Simulation summary

## In7SbAs8S32 (space group I-4, no. 82)
DFT-r2SCAN results
r2SCAN electronic dielectric constant: 5.54

## SrGa4O7 (space group C2/c, no. 15)
DFT-r2SCAN results
r2SCAN electronic dielectric constant: 3.12

## CaBe2P2 (space group P-3m1, no. 164)
DFT-r2SCAN results
r2SCAN electronic dielectric constant: 8.60

## InSeS (space group P2_1/c, no. 14)
DFT-r2SCAN results
r2SCAN electronic dielectric constant: 8.42

## Ba2HfO4 (space group Pbam, no. 55)
DFT-r2SCAN results
r2SCAN electronic dielectric constant: 4.05

## Cu2CdGeS4 (space group I-42m, no. 121)
DFT-r2SCAN results
r2SCAN electronic dielectric constant: 8.14

## stannite Cu2HgSiTe4 (space group I-42m)
DFT-r2SCAN results
r2SCAN electronic dielectric constant: 13.61

## ordered Sc0.5In0.5N (space group Pna2_1, no. 33)
DFT-r2SCAN results
r2SCAN electronic dielectric constant: 6.11

## alpha-Al2O3 (space group R-3c)
DFT-r2SCAN results
r2SCAN electronic dielectric constant: 3.06
experiment: electronic permittivity = 3.1 (single crystal, 300 K)

## SmGeO (space group R-3m, no. 166)
DFT-r2SCAN results
r2SCAN electronic dielectric constant: 10.63

## Sr2TaN3 (space group C2/c, no. 15)
DFT-r2SCAN results
r2SCAN electronic dielectric constant: 5.30

## Cu2CdSiS4 (space group Pmn21)
DFT-r2SCAN results
r2SCAN electronic dielectric constant: 6.73

## Sb2Se2S (space group R-3m, no. 166)
DFT-r2SCAN results
r2SCAN electronic dielectric constant: 20.66

## MgSn2O5 (space group Cmcm)
DFT-r2SCAN results
r2SCAN electronic dielectric constant: 3.49

## Ca2Pb3O8 (space group C2/m, no. 12)
DFT-r2SCAN results
r2SCAN electronic dielectric constant: 4.25

## K2Ti4O9 (space group C2/m)
DFT-r2SCAN results
r2SCAN electronic dielectric constant: 4.11

## BiTaO4 (space group P-1, no. 2)
DFT-r2SCAN results
r2SCAN electronic dielectric constant: 5.61

## SrCuSF (space group P4/nmm)
DFT-r2SCAN results
r2SCAN electronic dielectric constant: 4.89

## alpha-BeSO4
DFT-r2SCAN results
r2SCAN electronic dielectric constant: 2.39

## ordered Cd0.2Zn0.8Te (space group P3m1, no. 156)
DFT-r2SCAN results
r2SCAN electronic dielectric constant: 7.62

## MgBeSi2As4 (space group I-4)
DFT-r2SCAN results
r2SCAN electronic dielectric constant: 9.39

## MgHgSi2As4 (space group I-4)
DFT-r2SCAN results
r2SCAN electronic dielectric constant: 11.53

## Sr5Ga6O14 (space group P2_1/c, no. 14)
DFT-r2SCAN results
r2SCAN electronic dielectric constant: 3.26

## CuAlSeS (space group I212121)
DFT-r2SCAN results
r2SCAN electronic dielectric constant: 6.43

## AgPtO2 (space group P2/m, no. 10)
DFT-r2SCAN results
r2SCAN electronic dielectric constant: 9.12

## LiAs (space group P2_1/c, no. 14)
DFT-r2SCAN results
r2SCAN electronic dielectric constant: 11.86

## defect chalcopyrite HgGa2S4
DFT-r2SCAN results
r2SCAN electronic dielectric constant: 6.13

## AgAsO3 (space group R-3)
DFT-r2SCAN results
r2SCAN electronic dielectric constant: 4.45

## anti-Ruddlesden-Popper Sr4P2O
DFT-r2SCAN results
r2SCAN electronic dielectric constant: 6.33

## ilmenite-type CuVO3 (space group R-3, no. 148)
DFT-r2SCAN results
r2SCAN electronic dielectric constant: 18.10

## NaCu7P16 (space group P1, no. 1)
DFT-r2SCAN results
r2SCAN electronic dielectric constant: 13.68

## PbZrO3 (space group Amm2, no. 38)
DFT-r2SCAN results
r2SCAN electronic dielectric constant: 5.46
experiment: PbZrO3 (Pbam): electronic permittivity = 4.8